Computed values

GaLaNiPRh in #129 | r2SCAN | lanthanum electric field gradient (V_zz): 3.63 ×10²¹ V/m² | η of the EFG at La: 0.00 | modulus of the lanthanum nuclear quadrupole coupling e²Qq/h: 18.1 MHz | highest nuclear quadrupole resonance frequency of lanthanum: 3.87 MHz | nickel electric field gradient (V_zz): 0.44 ×10²¹ V/m² | η of the EFG at Ni: 0.00
Ag2Ca5Sb in #140 | r2SCAN | silver electric field gradient (V_zz): -3.56 ×10²¹ V/m² | η of the EFG at Ag: 0.14 | antimony electric field gradient (V_zz): 1.75 ×10²¹ V/m² | η of the EFG at Sb: 0.00 | modulus of the antimony nuclear quadrupole coupling e²Qq/h: 23.0 MHz | highest nuclear quadrupole resonance frequency of antimony: 6.91 MHz